Q: What does LDA give for Sc2Ge2Te5 [P-3m1] (-2% equibiaxial strain in (0001)) (remark: without LO-TO splitting)?
A: The top zone-centre optical mode is 259 cm^-1.

Q: What does PBE give for AsGa3N4 [P3m1]?
A: The average volume per atom is 13.1 Å3/atom.

Q: What does PBE+D3(BJ) give for PtVSSe3 [P3m1] (+1.6% equibiaxial strain in (0001))?
A: The average volume per atom is 19.5 Å3/atom.

Task: estimate the PET-OMat-S (machine-learned potential) result for Co7Rh [C2/m].
Answer: bulk elastic modulus 165 GPa